DFT results

K2B4O5(OH)4 (Pbcn) by r2SCAN shifted to the HSE06 gap → refractive index at 589 nm (along a) 1.52, refractive index at 589 nm (along b) 1.49, refractive index at 589 nm (along c) 1.53
NiPdAl2 (P4/mmm) by r2SCAN meta-GGA → unscreened plasma energy of free electrons 7.51 eV, lowest plasmon 18.36 eV, plasmonic quality −ε1/ε2 at 633 nm 0.35, sunlight absorbed by an opaque piece 34 %, daylight through a 10 nm film 55 %, width of hyperbolic range 0.00 eV
Mg4Pd15Cu (P4/mmm) by r2SCAN meta-GGA → permittivity at 633 nm (ε1) -7.9, permittivity at 633 nm (ε2) 16
KBi3O4Cl2 (Cmcm) by r2SCAN meta-GGA → mean Bader basin volume (K) 17.9 Å³, mean Bader basin volume (Bi) 20.7 Å³, mean Bader basin volume (O) 13.9 Å³, mean Bader basin volume (Cl) 30.7 Å³